First-principles data

Zn$_{4}$Cu$_{8}$Y (space group No. 139) | DFT-r2SCAN | Bader volume averaged over Y sites 14.9 Å3 | Bader volume averaged over Cu sites 13.7 Å3 | Bader volume averaged over Zn sites 12.8 Å3
Ti3Si (space group P63/mmc) | DFT-r2SCAN | Bader volume averaged over Ti sites 12.9 Å3 | Bader volume averaged over Si sites 23.1 Å3
In2IrO6 (space group P42/mnm) | DFT-r2SCAN | Bader volume averaged over In sites 11.8 Å3 | Bader volume averaged over Ir sites 10.8 Å3 | Bader volume averaged over O sites 12.7 Å3
Zn$_{3}$MoZr$_{4}$ (space group No. 123) | DFT-r2SCAN | Bader volume averaged over Zr sites 16.4 Å3 | Bader volume averaged over Mo sites 22.6 Å3 | Bader volume averaged over Zn sites 20.0 Å3
Zr2RhGa2 (space group C2/m) | DFT-r2SCAN | Bader volume averaged over Zr sites 15.7 Å3 | Bader volume averaged over Rh sites 21.0 Å3 | Bader volume averaged over Ga sites 18.9 Å3
IrRuLaGe$_{2}$ (space group No. 119) | DFT-r2SCAN | Bader volume averaged over La sites 20.9 Å3 | Bader volume averaged over Ru sites 18.5 Å3 | Bader volume averaged over Ir sites 21.4 Å3 | Bader volume averaged over Ge sites 16.5 Å3
Pd6Cu2Ag (space group Fmmm) | DFT-r2SCAN | Bader volume averaged over Pd sites 15.4 Å3 | Bader volume averaged over Cu sites 11.4 Å3 | Bader volume averaged over Ag sites 14.8 Å3
Al$_{5}$Ru$_{6}$Nb (space group No. 71) | DFT-r2SCAN | Bader volume averaged over Nb sites 11.8 Å3 | Bader volume averaged over Ru sites 21.0 Å3 | Bader volume averaged over Al sites 5.3 Å3
Pt$_{2}$Mg$_{3}$Ge$_{3}$ (space group No. 63) | DFT-r2SCAN | Bader volume averaged over Mg sites 6.3 Å3 | Bader volume averaged over Pt sites 28.7 Å3 | Bader volume averaged over Ge sites 22.0 Å3
YPd7Cu5 (space group Imm2) | DFT-r2SCAN | Bader volume averaged over Y sites 14.4 Å3 | Bader volume averaged over Pd sites 16.8 Å3 | Bader volume averaged over Cu sites 11.5 Å3
In$_{9}$HfLa$_{2}$ (space group No. 123) | DFT-r2SCAN | Bader volume averaged over La sites 23.4 Å3 | Bader volume averaged over Hf sites 19.4 Å3 | Bader volume averaged over In sites 26.5 Å3
γ-In$_{2}$S$_{3}$ (space group No. 164) | r²SCAN+rVV10 | Bader volume averaged over In sites 15.5 Å3 | Bader volume averaged over S sites 27.4 Å3
RbTl2MoBr8 (space group P2/m) | r²SCAN+U+rVV10 | Bader volume averaged over Rb sites 28.4 Å3 | Bader volume averaged over Tl sites 26.2 Å3 | Bader volume averaged over Mo sites 14.9 Å3 | Bader volume averaged over Br sites 36.8 Å3
Cu2MgSiSe4 (space group Pmn21) | DFT-r2SCAN | Bader volume averaged over Cu sites 15.4 Å3 | Bader volume averaged over Mg sites 7.0 Å3 | Bader volume averaged over Si sites 9.1 Å3 | Bader volume averaged over Se sites 32.2 Å3
AgCs$_{2}$Se$_{6}$ (space group No. 2) | r²SCAN+rVV10 | Bader volume averaged over Cs sites 37.7 Å3 | Bader volume averaged over Ag sites 24.1 Å3 | Bader volume averaged over Se sites 32.7 Å3
CoZr$_{2}$Si$_{2}$ (space group No. 12) | DFT-r2SCAN | Bader volume averaged over Zr sites 14.6 Å3 | Bader volume averaged over Co sites 14.1 Å3 | Bader volume averaged over Si sites 18.3 Å3